First-principles data

compound, space group, system, functional, result
Ba2V3O9, P21, "Cr substituting for V (site 3 of 3), 1 in 6", HSE, computed largest spacing between adjacent energy levels near the Fermi level 2.621 eV; computed energy of the lowest unoccupied state relative to the highest occupied state 2.621 eV; total magnetic moment per cell 3 μ_B
PtSbAs, P2_13, "(001) surface, film thickness 6.2 Å", PET-MAD-S 1.6 (machine-learned potential), surface energy 0.96 J/m2
Ca2Pd5PtAl4, Cmmm, -, r²SCAN, ΔE_f -0.93 eV per atom
Y2Pt5Cu5, Pmmm, "neutral Va_Pt (next to 4 Cu, 5 Pt and 3 Y), simulation box of 24 atoms", v2-sregTM, density of states within about 0.4 eV of the Fermi energy 0.378 states/eV per atom